Calculated properties

[PBE] wurtzite gallium monophosphide(11-20) surface in P6_3mc, No. 186, 3.9 Å thick film: E_surf = 0.53 J/m^2 [measured: GaP (F-43m): surface energy 2.6 J/m² (single crystal, (100) face, indentation bend fracture)]
[r2SCAN] scandium indium aluminum nitride Sc2InAlN4 in P2/m, No. 10, neutral point defect v_In, simulation box of 32 atoms (remark: doubtful: the moment doesn't fit the electron count, so bands are partly filled on this k-mesh): total spin magnetic moment of the cell = 1.449 μB, maximum spin magnetic moment on a single atom = 0.150 μB
[PBEsol] delafossite copper indium oxide(10-10) surface in R-3m, No. 166, 4.8 Å thick film: average distance from each atom to its closest neighbor = 1.881 angstrom, film thickness measured between the outermost atomic centers = 4.422 angstrom, smallest interatomic separation = 1.723 angstrom
[HSE06] tantalum rhodium sulfide TaRhS4, 2D slab: EA = 5.34 eV